At the DD-PBE0 on HSE06 geometries level, a carbon–carbon defect pair (CO–CO) in monoclinic ZrO2 (charge -1, spin 1/2, on the O site with 4 Zr at a mean 2.21 Å and the O site with 3 Zr at a mean 2.09 Å, about C1 symmetry, nucleus: Zr with 6 O at 2.03 to 2.51 Å and 1 C at 2.26 Å, 2.26 Å from the atom with the most spin) (remark: not checked against measurements; this charge is never the stable one) shows a quadrupolar coupling constant of ⁹¹Zr of 38.4 MHz.
According to r2SCAN on HSE06 geometries, a gallium–nitrogen defect pair (GaHf–NO) in HfZrO4 [No. 7] (polar orthorhombic phase, Hf and Zr in alternate (001) planes, charge +3, spin 1/2, on the O site with 1 Hf and 2 Zr at a mean 2.11 Å, about C1 symmetry, nucleus: Zr with 7 O at 2.03 to 2.36 Å, 3.31 Å from the atom with the most spin) has a quadrupolar coupling constant of ⁹¹Zr of -50.5 MHz and a Voronoi atomic spin population ρ of 0.011 electrons.